When PbCdPt2Ce2 (Cm, monoclinic) ((001) in-plane biaxial strain of +4.5%) is calculated with PBE, the net magnetic moment is 0.24 μB per atom.
When a two-dimensional (2D) nanosheet of GeSe (in-plane εxx = εyy = +3.2%) is calculated with PBE, the electron affinity is 3.60 eV.
When Pb2SSe (Amm2) is calculated with rev-vdW-DF2, the mean electron effective mass is 0.14 electron masses.
We ran PBE on LaYSc2O6 (P-6m2) (+2% uniaxial strain along [1-100]) and found that its volume is 14.6 Å³ per atom.
When MnF2 (P4_2/mnm, tetragonal) (fixed NiF2 cell) is calculated with r2SCAN, the calculated band gap is 2.81 eV. Experimentally, unstrained MnF2 (rutile, P42/mnm) has a band gap of 9.0 eV.
We ran SevenNet-l3i5 (machine-learned potential) on Cr5P4I4 (P3m1, trigonal) ((0001) in-plane biaxial strain of +3%) and found that its volume is 24.8 Å³ per atom.
We ran PBE+U on weberite CrNiNa2F7 and found that its formation energy is -2.89 eV per atom.
When In2GaAl4N7 (Imm2) is calculated with PET-OMAD-S (machine-learned potential), the volume is 11.9 Å³ per atom.
When Ni2GeSi (Pmc2_1, orthorhombic) is calculated with PBE, the lattice constant a is 3.447 Å, the lattice constant b is 5.735 Å, the lattice constant c is 5.255 Å, the density is 6.973 g/cm³, the mean distance to the nearest neighbour is 2.318 Å and the shortest distance from Si to its first shell of neighbours is 2.290 Å.
When SnPbY2O6 (R32, rhombohedral) is calculated with PBEsol, the hole mass (harmonic mean over directions) is 2.655 m_e.
When Ge4Si (C2/m, monoclinic) (+1.6% (100) biaxial strain, out-of-plane dimension fixed) is calculated with PET-OMat-S (machine-learned potential), the energy relative to the unstrained cell is 5.503 meV/atom and the mean in-plane stress, positive in tension is 2.309 GPa.
When Al2Ir (P4/mmm, tetragonal) (under uniaxial strain of +0.5% in the [110] direction) is calculated with RPBE, the calculated band gap is 0.00 eV.
When SnGe4STe4 (R3m, rhombohedral) ((11-20) in-plane biaxial strain of +1.5%) is calculated with r²SCAN+rVV10, the calculated band gap is 0.55 eV.
When ZnFe2LiAs2 (P4mm, tetragonal) (under uniaxial strain of +2% in the [001] direction) is calculated with MACE-MPA-0 (machine-learned potential), the lowest optical phonon at the zone centre (negative if imaginary) is 99.31 cm⁻¹.
When fcc Ir (Fm-3m, cubic) is calculated with LDA, the bulk modulus is 407 GPa. In the lab, it shows a bulk modulus of 362 GPa.
We ran PBE on SnHfSrBaO6 (Pmmm, orthorhombic) (under uniaxial strain of +1.6% in the [010] direction) and found that its mean electron effective mass is 0.34 electron masses.
When HgCd3S3Se (P3m1, trigonal) (under +3.6% shear between [1-100] and [11-20]) is calculated with HSE06, the calculated band gap is 0.62 eV.
We ran PBEsol on Ca2OF2 (Cmmm) and found that its volume is 14.4 Å³ per atom.
When Ge3C (P-4m2, tetragonal) is calculated with GFN1-xTB (tight binding), the density of states within about 0.2 eV of the Fermi level is 0.065 states/eV per atom.
When Al4PAs3 (R3m) is calculated with r2SCAN, the calculated smallest direct gap is 2.583 eV.
When Nb2BiGe2Sb (P4mm, tetragonal) is calculated with PBEsol, the formation energy is -0.30 eV per atom.
When NbTiGe2Si2 (C2, monoclinic) is calculated with SevenNet-l3i5 (machine-learned potential), the shear modulus (Hill average) is 77.05 GPa and the Young's modulus (Hill average) is 195.0 GPa.
When AlGa2InAs4 (Pm, monoclinic) is calculated with PET-OMAD-S (machine-learned potential), the formation energy is -0.29 eV per atom.
We ran HSEsol on NiPS3 (C2/m, monoclinic) and found that its net magnetic moment is 0.00 μB per atom.